* wurtzite GaN alloyed with Be and Ge at 16.7% and 16.7% of the cation sites, respectively, stress-free, one quasi-random Ga32Be8Ge8N48 cell: GGA-PBEsol (remark: not checked against measurements) unit-cell parameter a 3.117 Å, c lattice parameter 5.079 Å
* Co (P63/mmc), under a constant hydrostatic tension of 2 GPa, in tension along [0001], other stresses relaxed, stress and strain counted from the hydrostatic state: GGA-PBEsol (remark: past the first instability in PBEsol) transverse strain ε_[2-1-10] under an applied tensile strain of 12.5% -1.9 %, transverse strain ε_[2-1-10] under an applied tensile strain of 15% -2.1 %, transverse strain ε_[2-1-10] under an applied tensile strain of 17.5% -2.4 %, transverse strain ε_[2-1-10] under an applied tensile strain of 20% -2.6 %, transverse strain ε_[2-1-10] under an applied tensile strain of 22.5% -2.8 %, transverse strain ε_[2-1-10] under an applied tensile strain of 25% -3.0 %
* ML SnSe2 atop polar ML CuBiP2Se6, √3×√3 on 1×1 cells, rotated by 30°, the polar layer strained to fit, the polar layer's dipole away from SnSe2, which lies on its side without the Cu: HSE06 on r2SCAN+rVV10 geometries (remark: not checked against measurements) valence band maximum of SnSe2 relative to that of the polar layer -0.159 eV, valence band edge Ev of SnSe2 referenced to the vacuum level beneath the polar layer -6.198 eV, conduction band edge difference (SnSe2 minus polar layer) -0.702 eV, SnSe2 CBM referenced to the vacuum level on the polar-layer side -4.687 eV
* chlorine-for-selenium substitution paired with a neighbouring selenium vacancy within the same selenium sublayer of free-standing 1L 2H-MoSe2: HSE (remark: such sites, shapes and spins missed their lab check) net magnetic moment from spin at q = +1 0.0 μB, d_min(Cl–Mo) in charge state +1 2.42 Å, Bader charge of the Cl atom in charge state +1 -0.56 e, d_min(Cl–Mo) in charge state 0 2.44 Å, Bader charge of the Cl atom in charge state 0 -0.58 e, net magnetic moment from spin at q = -1 2 μB
* Ta5N6 (P63/mcm), C diffusing interstitially, at rest C takes a site of N and pushes that atom out, in the fastest direction, within the (001) plane: r2SCAN + harmonic transition-state theory (remark: not checked against measurements; the real crystal is probably full of vacancies, unlike this ideal one; most of the impurity would be trapped at vacancies, so a measured diffusivity would be lower) log₁₀[D(100 °C)/(m² s⁻¹)] -47.7, log₁₀[D(400 °C)/(m² s⁻¹)] -28.8, log₁₀[D(800 °C)/(m² s⁻¹)] -20.0, diffusion activation energy Q (from the slope of the Arrhenius plot at 400 °C) 3.15 eV, log10 D0 (D0 in m²/s, T = 400 °C) -5.2
* (2×2) phase of fcc-site O on Ir(111) at 1/4 ML coverage, F atom (bonded to Ta; F-Ta 1.85 Å; one of 2 alike) of intact adsorbed TaF5, coverage 0.98 per nm²: r2SCAN ΔSCF on r2SCAN+rVV10 geometries (remark: its lab check passed, but had no case like this; a bond of the surface opens) F 1s BE (vs. EF, one-point calibration to experiment) 684.27 eV
* interstitial C close to the interfaces between SiO2 and both polar basal faces of 4H-SiC (model 3), 1.5 Å into the 4H-SiC from interface 1, the Si face, (0001), of 4H-SiC against SiO2, bonded to 2 C + 1 Si at charge +2, bonded to 1 C + 3 Si at charge -2: r²SCAN (remark: one site in one model; one charge is only metastable; its depth differs with its charge; the same calculation in HSE06 missed its lab check) -1/-2 CTL referenced to the 4H-SiC VBM 2.66 eV
* extra Ru atom in amorphous sp²-bonded BN, charge 0, mean over cells: r²SCAN (remark: the glass is a bond-switching model) Bader charge of Ru at the start of migration 0.48 e, net spin moment at the start of migration 1.3 μB, distance from Ru to its nearest atom at the start of migration 2.07 Å, strain energy of the amorphous host at the initial state of the hop 0.99 eV
* otherwise hydrogen-terminated Ge(110) surface, reaction GeCl3* + H* → GeCl2* + HCl(g) (elimination from an adsorbed fragment; the group's Cl leaves with the other site's H) at two bonded surface atoms (Ge-GeCl3 and Ge-H), 1.36 nm² cell: HSE06-D3(BJ)//r2SCAN+rVV10 (remark: not checked against measurements) ΔE_rxn (separated products) 2.20 eV, energy of reaction to the adsorbed products (desorption not included) 1.90 eV, desorption energy E_des (gaseous product) 0.30 eV
* aqueous cleavage of the Si-O bond of Si(OSiH3)2(OH)-OH (a cluster model of SiO2) by OH⁻, 3 further explicit waters, etchant at 1 mol/L, associative path: r2SCAN-D4/SMD//B3LYP-D4 (remark: this method missed its lab check) ΔG(separated reactants → reactant complex) at 25 °C -20.3 kJ/mol, Gibbs free energy difference ΔG at 25 °C of transition state 1 (Si-O formation accompanied by H transfer) with respect to the sum of the isolated reactants 38.1 kJ/mol, Gibbs free energy change for forming the intermediate adduct from the separated reactants at 25 °C 7.5 kJ/mol, Gibbs free energy of TS2 (Si–O bond cleavage with H transfer) relative to the separated reactants at 25 °C 34.2 kJ/mol, ΔG(separated reactants → product complex) at 25 °C -17.6 kJ/mol
* Nb-doped Σ13 (31-40)[0001] symmetric tilt grain boundary in hcp Ru, one solute atom per 0.83 nm²: RPBE (remark: the same calculation in r2SCAN missed its lab check) segregation energy at the preferred site with respect to the substitutional position in bulk Ru (negative = exothermic) -0.93 eV
* Si-Sn co-doped Pbcn HfO2 (3.12 cat.% Si, 3.12 cat.% Sn), stress-free, one quasi-random Hf30SiSnO64 cell: r2SCAN+rVV10 volume per cation site 35.86 Å3
* In-Ga-Zn oxide (amorphous, 3:2:1 metal atomic ratio), O atom (bonded to 1 In, 1 Ga and 1 Zn; to 2 In and 1 Ga without the defect; 3.66 Å from the defect) at interstitial H (charge -1; as a hydroxyl; nearest metals Ga at 2.3 Å, Ga at 2.6 Å, Zn at 2.6 Å, Ga at 2.7 Å and In at 2.9 Å): HSE06 on r2SCAN geometries (remark: such values missed their lab check; a learned potential made the glass; it may ionize in a larger cell; metals trap two of the electrons, and in HSE06 such forms are almost never as stable as charge +1) oxygen-17 quadrupolar coupling C_Q 4.00 MHz
* HfO2 (Pca21), Zr–C complex (Zr_Hf–C_O), charge -1, spin 1/2, on the O site with 4 Hf at a mean 2.18 Å, about C1 symmetry, nucleus: O with 4 Hf at 2.12 to 2.27 Å, 2.53 Å from the atom with the most spin: HSE (remark: this charge is never the stable one; the electron may be partly the host's own) ¹⁷O principal hyperfine coupling constant (smallest in magnitude) -22.7 MHz, oxygen-17 hyperfine interaction tensor eigenvalue with the middle absolute value -23.0 MHz, ¹⁷O principal hyperfine coupling constant (largest in magnitude) -53.4 MHz, core correction A1c to the ¹⁷O Fermi-contact hyperfine coupling 8.01 MHz
* β-Si3N4(0001) with NH2 and NH coverages of 6.0 and 6.0 nm⁻², band of the symmetric N-H stretch of weakly hydrogen-bonded NH2 bonded to Si (one mode per cell) at the reacting site after the step N-H* + N-HfCl3* → (N)2HfCl2* + HCl (earlier: HfCl4 binds at N-H and loses Cl as HCl), 1.5 nm² cell: r2SCAN+rVV10 (remark: the product may have lower forms) mean length of the bonds involved in the stretch 1.008 Å, Cartesian force constant of the bonded pair projected onto the bond axis 42.7 eV/Å², H···Cl/N H-bond length 2.40 Å
* a single Ag adatom at an A step (with a square microfacet) of Cu(111): transition-state theory on RPBE with r2SCAN+rVV10's prefactor (remark: the same calculation in r2SCAN+rVV10 missed its lab check on barriers; only a scale, as the barrier is under 3 kT) jump rate per path parallel to the step at its foot, 400 °C 1.3e+11 s⁻¹
* amorphous Mo36Si54N10, melt-quenched, atoms at rest: LDA + Kubo-Greenwood on PBEsol geometries (remark: the same calculation in r2SCAN missed its lab check on glasses; the true value may be far higher, owing to localization; glasses richer in Si come out far too low; quenched so fast that a real film may be bonded otherwise; a learned potential made the glass) residual electrical resistivity ρ_res 310 μΩ·cm
* AlCpI2 adsorbed on Al-terminated NiAl(100): rev-vdW-DF2 (remark: an adsorbate's ring lies on the surface, and has nearly left its metal) minimum Al(ads)-Al(surf) bond distance 2.64 Å, closest C(ads)–Al(surf) contact 2.03 Å, closest I(ads)–Al(surf) contact 2.73 Å, longest C-C bond length in the adsorbate 1.57 Å, Al-C bond length of the adsorbed species 2.00 Å, maximum Al–I bond distance in the adsorbate 2.80 Å
* HfO2 (polar orthorhombic Pca2₁) doped with Na on 6.25% of the cation sublattice and charge-balanced by vacancies on 4.69% of O sites, stress-free, one quasi-random Hf30Na2O61 cell: r2SCAN+rVV10 Na effective coordination number 5.2, average length of bonds to Na 2.299 Å, Hf effective coordination number 6.5, average length of bonds to Hf 2.120 Å, O effective coordination number 3.3, average length of bonds to O 2.125 Å
* c-In2O3, substitutional B impurity at the O site, charge +5, B relaxed off the site, like an interstitial beside a vacancy: r²SCAN B off-site displacement Δr 2.58 Å
* clean Pd(111), intact adsorbed acetic acid, coverage 0.95 per nm²: r2SCAN on r2SCAN+rVV10 geometries Φ (with adsorbate) 4.39 eV
* Al(C2H5)I* dissociating to Al(C2H5)* + I* on Al/Cu-terminated θ-CuAl2(101): rev-vdW-DF2 (remark: this method missed its lab check) ETS − EIS, with the adsorbed reactant as initial state 0.24 eV
* inward diffusion of N at the Al-terminated γ-TiAl(110) surface, indices of the four-atom cell, 1.5 N atoms/nm², from its most stable site up to 2.15 Å deep to that 2.15 to 5 Å deep: r2SCAN+rVV10 on rescaled rev-vdW-DF2 geometries (remark: not checked against measurements; the slab may have a lower magnetic state) overall classical barrier height (ZPE excluded) 2.57 eV
* an extra Bi atom in amorphous Zr41Si11N48, relaxed from the largest voids, mean over sites: RPBE on r2SCAN geometries (remark: the same calculation in r2SCAN missed its lab check; a learned potential made the glass; single hops understate the barrier to diffusion) lowest hopping barrier (single jump) 1.16 eV, dissolution energy at the saddle point of the lowest-barrier hop, relative to bulk Bi 2.92 eV
* (110) surface of molybdenum carrying 3.6 Cl per nm² on the terrace, etch step *MoCl + *Cl → MoCl2(g) (the Mo is an adatom, and takes Cl from the terrace), 1.12 nm² cell: rev-vdW-DF2//r2SCAN+rVV10 (remark: not checked against measurements; a higher saddle may lie on the way) energy barrier 0.29 eV, transition-state energy relative to the adsorbed products 0.52 eV
* alpha-Al2O3 (R-3c), interstitial Ni atom, charge -1, spin 1/2, about C1 symmetry, nucleus: Ni with 3 O at 1.97 to 2.22 Å and 4 Al at 2.18 to 2.28 Å, part of the defect and with the most spin: HSE (remark: this charge is never the stable one) ∫(ρ↑ − ρ↓) dV over the atom's Voronoi cell 0.216 electrons, PAW-sphere s spin population of the atom 0.097 electrons, local p-channel spin population (PAW-sphere projection) 0.015 electrons, d-orbital spin population in the atom's PAW sphere 0.029 electrons
* the reaction Al(CH3)2* + WCl6* → Al(CH3)2Cl* + WCl5* on W(110): RPBE//rev-vdW-DF2 (remark: no saddle was found on the path; further bonds break past the saddle) top of the proposed energy profile, referenced to the individually adsorbed reactants 0.03 eV
* the reaction Si2H6* → 2 SiH3* on Ni-terminated δ-Ni2Si(100) (axes b < a < c) precovered with 5.7 Cl per nm², 1.05 nm² cell: rev-vdW-DF2 (remark: a lower path, on which other bonds change too, may exist) dTS(Si–Si) of the breaking bond 3.35 Å, modulus of the imaginary harmonic frequency of the transition structure on a rigid slab 52 cm⁻¹, net adsorbate charge at the transition state from Bader analysis 0.27 e, ZPE correction to the forward barrier -0.05 eV
* zinc-blende InP (F-43m), P on In's site next to a vacancy of In, charge 0, spin 1/2, about Cs symmetry, nucleus: P with 3 In at 2.51 to 2.53 Å, 3.92 Å from the atom with the most spin, mean of 2 alike: DD-PBE0 on HSE06 geometries (remark: a lower, rearranged state exists) ∫(ρ↑ − ρ↓) dV over the atom's Voronoi cell 0.029 electrons
* indium zinc oxide (amorphous, 5 In per 1 Zn), O atom (neighbours In at 2.15 Å (which has 5 O), In at 2.19 Å (6 O), In at 2.19 Å (6 O), In at 2.38 Å (6 O); 3.39 Å from the defect) at an O vacancy holding one H (charge +1; as H on metal; the missing O was bonded to 2 In and 1 Zn; nearest metals Zn at 1.9 Å, In at 2.2 Å, In at 2.6 Å, Zn at 2.7 Å and In at 3.3 Å): HSE06 ΔSCF on r2SCAN geometries (remark: not checked against measurements; a learned potential made the glass; includes a lasting rearrangement of the glass; without the cell's charged background, about 0.2 eV higher per unit of positive charge) ΔEB(O 1s) with respect to the pristine-film O average -0.22 eV
* amorphous In-Ga-Zn oxide (In:Ga:Zn = 1:3:6), O atom (neighbours Ga at 1.89 Å (which has 3 O), Zn at 1.96 Å (4 O), Zn at 2.10 Å (4 O), In at 2.20 Å (5 O); H at 2.17 Å; 1.71 Å from the defect) at an O vacancy holding one H (charge 0; as H on metal; the missing O was bonded to 1 In, 2 Ga and 1 Zn; nearest metals Zn at 1.7 Å, Ga at 1.9 Å, Ga at 2.3 Å, In at 2.7 Å and Ga at 3.2 Å): r²SCAN (remark: not checked against measurements; a learned potential made the glass; it may ionize in a larger cell; this form is never the stable one in HSE06) A_iso(¹⁷O) -76.0 MHz, principal ¹⁷O hyperfine coupling constant of smallest magnitude -63.0 MHz, oxygen-17 principal hyperfine parameter A of intermediate magnitude -63.0 MHz, principal ¹⁷O hyperfine coupling constant of largest magnitude -101 MHz
* the aqueous cleavage of the W-O bond of WO2(OH)-OWO2OH (a cluster model of WO3) by F⁻, 1 further explicit water, etchant at 1 mol/L, a path on which the metal first binds the new group: ωB97M-V/C-PCM//B3LYP-D4 (remark: this method missed its lab check; rough, as its top isn't a saddle; the metal has fewer neighbors than in many solids, so may react far more easily than its film; the metal may hold too few waters; with so few waters the barrier may be far off; ωB97M-V's barriers on metals are below measured ones; forms with a further bridge, which can be much lower, were left out) Δ‡G at 25 °C (greatest increase from the reactants or any preceding local minimum) 40.9 kJ/mol, log10(k_Eyring/s⁻¹) per bond at 25 °C with 1 mol/L etchant 5.6